Relaxed structures from a DFT study of these cases:
- the reaction Ag* + THF(g) → Ag(THF)* at a top Ag atom (originally bonded to 4 Cl) on AgCl(100)
- the reaction Ag(THF)* + Cl* → Ag vacancy + AgCl(THF)(g) at a top Ag atom (originally bonded to 4 Cl) on AgCl(100)
- the reaction Ag* + Cl* → Ag vacancy + AgCl(g) at a top Ag atom (originally bonded to 4 Cl) on AgCl(100)
- the reaction Ag* + Cl* + THF(g) → Ag vacancy + AgCl(THF)(g) at a top Ag atom (originally bonded to 4 Cl) on AgCl(100)
- the etch reaction AgCl(s) + THF(g) → AgCl(THF)(g) of bulk AgCl (Fm-3m)
- a top Ag atom (originally bonded to 4 Cl) carrying 1 THF on AgCl(100)

They can include metastable forms and reference structures, such as a clean host or a free molecule. Learned potentials proposed many of the starting structures, and made any amorphous part.

A slab (Ag48C4Cl48H8O), relaxed in r2SCAN+rVV10 with the first 24 atoms held:
109
Lattice="14.0213 0 0 5.3928 12.9428 0 0 0 27.5" pbc="T T F"
Cl 13.381 0.359 6.003
Cl 8.549 1.81 6.003
Cl 2.591 2.523 6
Cl 11.781 3.973 6.004
Cl 5.829 4.673 6.002
Cl 15.015 6.129 6.002
Cl 9.067 6.83 6.003
Cl 4.235 8.28 6.004
Cl 12.298 8.995 6
Cl 7.466 10.445 6.003
Cl 15.536 11.145 6.001
Cl 10.701 12.6 6.002
Ag 2.151 0.053 6.426
Ag 11.001 1.276 6.421
Ag 5.385 2.205 6.422
Ag 14.23 3.431 6.425
Ag 8.618 4.361 6.425
Ag 3.445 5.585 6.424
Ag 11.858 6.525 6.427
Ag 6.687 7.746 6.421
Ag 15.091 8.678 6.423
Ag 9.914 9.901 6.424
Ag 18.325 10.831 6.424
Ag 13.153 12.059 6.423
Ag 0.031 0.007 8.67
Ag 8.63 1.055 8.657
Ag 3.259 2.152 8.671
Ag 11.858 3.214 8.658
Ag 6.505 4.322 8.722
Ag 15.105 5.374 8.665
Ag 9.736 6.47 8.686
Ag 4.312 7.536 8.662
Ag 12.959 8.628 8.675
Ag 7.535 9.685 8.673
Ag 16.202 10.789 8.673
Ag 10.778 11.846 8.668
Cl 11.303 0.515 9.006
Cl 5.974 1.67 9.014
Cl 14.544 2.683 9.008
Cl 9.193 3.807 9.022
Cl 3.773 4.824 9.022
Cl 12.441 5.958 9.005
Cl 6.982 6.968 9.026
Cl 15.676 8.111 9.007
Cl 10.199 9.136 9.009
Cl 4.892 10.272 9.008
Cl 13.442 11.295 9.001
Cl 8.133 12.424 9.007
Cl 8.608 1.059 11.443
Cl 11.847 3.239 11.444
Cl 0.017 0.035 11.465
Cl 3.247 2.18 11.484
Cl 15.053 5.402 11.464
Cl 9.738 6.511 11.51
Cl 4.29 7.563 11.459
Cl 12.96 8.682 11.483
Cl 7.502 9.727 11.482
Cl 16.192 10.828 11.479
Cl 10.738 11.853 11.466
Cl 6.531 4.339 11.637
Ag 11.31 0.568 11.84
Ag 5.943 1.654 11.79
Ag 14.534 2.719 11.83
Ag 9.191 3.791 11.839
Ag 3.745 4.875 11.777
Ag 12.406 5.981 11.818
Ag 6.986 7.045 11.83
Ag 15.645 8.126 11.811
Ag 10.21 9.18 11.827
Ag 4.841 10.292 11.844
Ag 13.45 11.347 11.818
Ag 8.087 12.454 11.838
Ag 9.152 0.424 14.028
Ag 12.318 2.564 14.015
Ag 16.552 10.074 14.045
Ag 11.333 11.304 14.039
Ag 3.522 1.511 14.091
Ag 15.459 4.829 14.07
Ag 9.992 5.683 14.093
Ag 4.798 6.937 14.051
Ag 13.204 7.909 14.075
Ag 8.081 9.143 14.051
Ag 5.79 12.228 14.053
Ag 6.844 3.705 14.186
Cl 5.996 0.943 14.423
Cl 9.458 2.923 14.442
Cl 4.172 4.515 14.43
Cl 11.997 0.029 14.486
Cl 1.087 2.308 14.502
Cl 12.475 5.188 14.471
Cl 7.646 6.666 14.496
Cl 15.665 7.426 14.476
Cl 10.847 8.837 14.518
Cl 4.994 9.462 14.498
Cl 14.097 10.942 14.509
Cl 8.223 11.701 14.514
O 7.001 3.994 16.557
H 5.818 5.666 16.56
H 7.369 1.984 16.725
H 4.967 2.175 16.91
C 6.975 2.79 17.341
C 6.174 4.928 17.277
H 4.096 4.28 17.457
C 5.515 2.639 17.733
C 5.058 4.099 17.934
H 6.799 5.431 18.024
H 7.619 2.927 18.22
H 5.38 2.023 18.622
H 4.964 4.35 18.991

A slab (Ag48C4Cl48H8O), relaxed in r2SCAN+rVV10 with the first 24 atoms held:
109
Lattice="14.0213 0 0 5.3928 12.9428 0 0 0 27.5" pbc="T T F"
Cl 13.381 0.359 6.003
Cl 8.549 1.81 6.003
Cl 2.591 2.523 6
Cl 11.781 3.973 6.004
Cl 5.829 4.673 6.002
Cl 15.015 6.129 6.002
Cl 9.067 6.83 6.003
Cl 4.235 8.28 6.004
Cl 12.298 8.995 6
Cl 7.466 10.445 6.003
Cl 15.536 11.145 6.001
Cl 10.701 12.6 6.002
Ag 2.151 0.053 6.426
Ag 11.001 1.276 6.421
Ag 5.385 2.205 6.422
Ag 14.23 3.431 6.425
Ag 8.618 4.361 6.425
Ag 3.445 5.585 6.424
Ag 11.858 6.525 6.427
Ag 6.687 7.746 6.421
Ag 15.091 8.678 6.423
Ag 9.914 9.901 6.424
Ag 18.325 10.831 6.424
Ag 13.153 12.059 6.423
Ag 0.034 -0.001 8.67
Ag 8.636 1.046 8.663
Ag 3.268 2.152 8.666
Ag 11.868 3.212 8.657
Ag 6.505 4.32 8.73
Ag 15.11 5.372 8.665
Ag 9.741 6.472 8.663
Ag 4.317 7.531 8.676
Ag 12.964 8.62 8.679
Ag 7.539 9.678 8.67
Ag 16.21 10.789 8.674
Ag 10.785 11.848 8.666
Cl 11.308 0.516 9.01
Cl 5.984 1.667 9.014
Cl 14.548 2.678 9.007
Cl 9.2 3.8 9.017
Cl 3.773 4.824 9.027
Cl 12.445 5.957 9.007
Cl 6.983 6.963 9.023
Cl 15.686 8.111 9.01
Cl 10.208 9.146 9.007
Cl 4.895 10.263 9.012
Cl 13.45 11.285 9.001
Cl 8.134 12.424 9.007
Cl 8.616 1.042 11.448
Cl 11.86 3.25 11.446
Cl 0.014 0.034 11.467
Cl 3.252 2.181 11.474
Cl 15.047 5.405 11.466
Cl 9.725 6.53 11.467
Cl 4.302 7.536 11.486
Cl 12.961 8.668 11.49
Cl 7.508 9.723 11.474
Cl 16.206 10.826 11.483
Cl 10.742 11.861 11.465
Cl 6.538 4.33 11.643
Ag 11.309 0.572 11.849
Ag 5.953 1.654 11.796
Ag 14.546 2.72 11.828
Ag 9.199 3.8 11.81
Ag 3.749 4.861 11.806
Ag 12.395 5.981 11.835
Ag 6.981 7.04 11.847
Ag 15.662 8.124 11.81
Ag 10.216 9.199 11.828
Ag 4.847 10.277 11.848
Ag 13.459 11.332 11.814
Ag 8.083 12.452 11.835
Ag 12.346 2.545 14.004
Ag 15.518 4.805 14.041
Ag 10.128 5.777 14.011
Ag 8.048 9.111 14.048
Ag 16.558 10.068 14.043
Ag 11.331 11.279 14.026
Ag 5.814 12.227 14.04
Ag 9.164 0.463 14.056
Ag 3.539 1.49 14.071
Ag 4.863 6.925 14.104
Ag 13.234 7.916 14.094
Ag 6.847 3.696 14.202
Cl 6.004 0.931 14.426
Cl 9.485 2.968 14.393
Cl 12.006 0.019 14.494
Cl 1.109 2.267 14.495
Cl 4.193 4.517 14.467
Cl 12.553 5.156 14.5
Cl 7.714 6.625 14.495
Cl 15.687 7.438 14.47
Cl 10.865 8.799 14.512
Cl 5.019 9.462 14.499
Cl 14.095 10.977 14.506
Cl 8.25 11.662 14.502
H 8.761 4.777 16.548
O 6.862 4.008 16.58
H 5.478 2.504 16.751
H 7.618 1.379 16.855
C 8.08 4.339 17.275
H 9.494 2.678 17.407
C 6.259 2.961 17.357
C 7.421 2.043 17.7
C 8.589 3.03 17.902
H 7.843 5.088 18.038
H 5.812 3.402 18.257
H 7.225 1.428 18.578
H 8.816 3.173 18.959

A slab (Ag48C4Cl48H8O), relaxed in r2SCAN+rVV10 with the first 24 atoms held:
109
Lattice="14.0213 0 0 5.3928 12.9428 0 0 0 27.5" pbc="T T F"
Cl 13.381 0.359 6.003
Cl 8.549 1.81 6.003
Cl 2.591 2.523 6
Cl 11.781 3.973 6.004
Cl 5.829 4.673 6.002
Cl 15.015 6.129 6.002
Cl 9.067 6.83 6.003
Cl 4.235 8.28 6.004
Cl 12.298 8.995 6
Cl 7.466 10.445 6.003
Cl 15.536 11.145 6.001
Cl 10.701 12.6 6.002
Ag 2.151 0.053 6.426
Ag 11.001 1.276 6.421
Ag 5.385 2.205 6.422
Ag 14.23 3.431 6.425
Ag 8.618 4.361 6.425
Ag 3.445 5.585 6.424
Ag 11.858 6.525 6.427
Ag 6.687 7.746 6.421
Ag 15.091 8.678 6.423
Ag 9.914 9.901 6.424
Ag 18.325 10.831 6.424
Ag 13.153 12.059 6.423
Ag 0.031 0.012 8.669
Ag 8.628 1.052 8.658
Ag 3.268 2.158 8.675
Ag 11.872 3.217 8.653
Ag 6.501 4.317 8.73
Ag 15.108 5.379 8.664
Ag 9.739 6.475 8.668
Ag 4.31 7.537 8.663
Ag 12.957 8.629 8.679
Ag 7.537 9.686 8.67
Ag 16.206 10.795 8.672
Ag 10.777 11.853 8.659
Cl 11.303 0.521 9.007
Cl 5.977 1.671 9.019
Cl 14.556 2.687 9.011
Cl 9.202 3.804 9.015
Cl 3.771 4.831 9.03
Cl 12.445 5.961 9.005
Cl 6.98 6.96 9.021
Cl 15.675 8.119 9.009
Cl 10.202 9.144 9.004
Cl 4.893 10.273 9.007
Cl 13.447 11.293 9.001
Cl 8.128 12.433 9.01
Cl 8.603 1.053 11.447
Cl 11.869 3.246 11.44
Cl 10.736 11.857 11.449
Cl 14.037 0.044 11.466
Cl 3.263 2.187 11.493
Cl 15.049 5.415 11.466
Cl 9.735 6.531 11.477
Cl 4.289 7.563 11.461
Cl 12.949 8.676 11.49
Cl 7.506 9.72 11.468
Cl 16.2 10.836 11.481
Cl 6.532 4.323 11.645
Ag 11.309 0.577 11.833
Ag 5.949 1.64 11.828
Ag 14.558 2.726 11.836
Ag 9.206 3.808 11.795
Ag 3.749 4.877 11.806
Ag 12.397 5.98 11.832
Ag 6.972 7.036 11.822
Ag 15.647 8.136 11.81
Ag 10.206 9.198 11.834
Ag 4.849 10.297 11.836
Ag 13.448 11.339 11.815
Ag 8.085 12.456 11.845
Ag 9.178 0.471 14.033
Ag 12.35 2.57 14.011
Ag 15.512 4.803 14.04
Ag 10.091 5.747 14.036
Ag 8.034 9.103 14.048
Ag 16.53 10.081 14.049
Ag 11.29 11.198 14.01
Ag 5.8 12.251 14.046
Ag 3.57 1.504 14.106
Ag 4.812 6.974 14.067
Ag 13.234 7.911 14.084
Ag 6.765 3.554 14.162
Cl 9.453 2.998 14.386
Cl 11.996 0.061 14.494
Cl 5.99 0.822 14.452
Cl 1.138 2.265 14.499
Cl 4.194 4.567 14.474
Cl 12.547 5.155 14.494
Cl 7.668 6.618 14.462
Cl 15.683 7.435 14.471
Cl 10.85 8.738 14.529
Cl 4.985 9.497 14.495
Cl 14.089 10.982 14.497
Cl 8.226 11.643 14.496
H 7.861 1.74 16.525
O 6.68 3.414 16.546
H 6.347 5.431 16.69
H 8.752 5.193 16.821
C 7.517 2.475 17.25
C 6.743 4.628 17.311
H 9.607 3.094 17.428
C 8.213 4.762 17.668
C 8.645 3.299 17.896
H 6.903 1.969 18.003
H 6.117 4.516 18.206
H 8.38 5.397 18.537
H 8.729 3.068 18.958

A slab (Ag48C4Cl48H8O), relaxed in r2SCAN+rVV10 with the first 24 atoms held:
109
Lattice="14.0213 0 0 5.3928 12.9428 0 0 0 27.5" pbc="T T F"
Cl 13.381 0.359 6.003
Cl 8.549 1.81 6.003
Cl 2.591 2.523 6
Cl 11.781 3.973 6.004
Cl 5.829 4.673 6.002
Cl 15.015 6.129 6.002
Cl 9.067 6.83 6.003
Cl 4.235 8.28 6.004
Cl 12.298 8.995 6
Cl 7.466 10.445 6.003
Cl 15.536 11.145 6.001
Cl 10.701 12.6 6.002
Ag 2.151 0.053 6.426
Ag 11.001 1.276 6.421
Ag 5.385 2.205 6.422
Ag 14.23 3.431 6.425
Ag 8.618 4.361 6.425
Ag 3.445 5.585 6.424
Ag 11.858 6.525 6.427
Ag 6.687 7.746 6.421
Ag 15.091 8.678 6.423
Ag 9.914 9.901 6.424
Ag 18.325 10.831 6.424
Ag 13.153 12.059 6.423
Ag 0.03 0.01 8.668
Ag 8.621 1.053 8.655
Ag 3.266 2.148 8.669
Ag 11.874 3.216 8.654
Ag 6.503 4.319 8.727
Ag 15.096 5.379 8.661
Ag 9.734 6.485 8.672
Ag 4.312 7.539 8.665
Ag 12.955 8.626 8.68
Ag 7.533 9.682 8.671
Ag 16.203 10.796 8.673
Ag 10.78 11.863 8.674
Cl 11.298 0.523 9.007
Cl 5.973 1.677 9.024
Cl 14.557 2.685 9.01
Cl 9.205 3.808 9.013
Cl 3.766 4.829 9.022
Cl 12.432 5.963 9.007
Cl 6.98 6.96 9.023
Cl 15.676 8.116 9.008
Cl 10.201 9.156 9.01
Cl 4.89 10.274 9.007
Cl 13.442 11.289 9.001
Cl 8.129 12.421 9.011
Cl 8.594 1.05 11.436
Cl 11.872 3.25 11.441
Cl 14.027 0.04 11.458
Cl 3.26 2.169 11.482
Cl 15.036 5.414 11.458
Cl 9.724 6.54 11.485
Cl 4.299 7.568 11.462
Cl 12.948 8.671 11.49
Cl 7.501 9.717 11.473
Cl 16.196 10.833 11.478
Cl 10.743 11.874 11.476
Cl 6.535 4.333 11.642
Ag 11.298 0.578 11.833
Ag 14.559 2.722 11.838
Ag 9.207 3.807 11.782
Ag 3.737 4.872 11.761
Ag 12.387 5.986 11.841
Ag 6.976 7.038 11.846
Ag 15.65 8.13 11.803
Ag 10.207 9.212 11.836
Ag 4.844 10.3 11.846
Ag 13.448 11.334 11.818
Ag 8.077 12.449 11.848
Ag 5.946 1.656 11.857
Ag 9.161 0.456 14.021
Ag 12.344 2.547 14.005
Ag 15.449 4.795 14.043
Ag 10.114 5.744 14.029
Ag 8.022 9.08 14.042
Ag 16.552 10.068 14.038
Ag 11.306 11.244 14.041
Ag 5.819 12.259 14.042
Ag 3.601 1.505 14.091
Ag 4.825 6.965 14.066
Ag 13.219 7.93 14.097
Ag 6.767 3.616 14.174
Cl 9.447 2.981 14.359
Cl 4.133 4.569 14.409
Cl 12 0.036 14.484
Cl 6.029 0.873 14.504
Cl 1.147 2.234 14.487
Cl 12.558 5.135 14.504
Cl 7.696 6.59 14.504
Cl 15.664 7.44 14.463
Cl 10.844 8.767 14.524
Cl 5.009 9.478 14.507
Cl 14.098 10.966 14.498
Cl 8.242 11.634 14.491
O 6.596 3.676 16.545
H 5.872 5.594 16.558
H 8.057 2.251 16.72
H 9.234 4.342 16.985
C 7.59 3.013 17.341
C 6.262 4.873 17.275
H 7.954 6.231 17.524
C 8.517 4.133 17.782
H 5.475 4.625 17.996
C 7.555 5.323 17.975
H 7.095 2.534 18.196
H 9.074 3.884 18.685
H 7.369 5.524 19.03

A molecule (AgC4ClH8O), relaxed in r2SCAN+rVV10:
15
AgC4ClH8O
Ag -2.099 2.072 -0.133
Cl -3.58 3.729 -0.545
O -0.676 0.497 0.246
C -0.731 -0.709 -0.548
C 0.439 -1.549 -0.044
C 1.42 -0.513 0.558
C 0.727 0.829 0.34
H -1.713 -1.15 -0.39
H -0.617 -0.441 -1.604
H 0.107 -2.25 0.72
H 0.887 -2.124 -0.853
H 2.395 -0.534 0.074
H 1.568 -0.699 1.62
H 1.04 1.304 -0.597
H 0.833 1.538 1.158
